| Compound | Symmetry | Functional | Remark | Mixing enthalpy with respect to R3m ZnGa2Se4 and R3m ZnGa2S4 [meV/atom] |
|---|---|---|---|---|
| Zn2Ga4SeS7 | Pm | r²SCAN+D3(BJ) | doubtful: it includes the strain energy of another functional's geometry | 0.092 |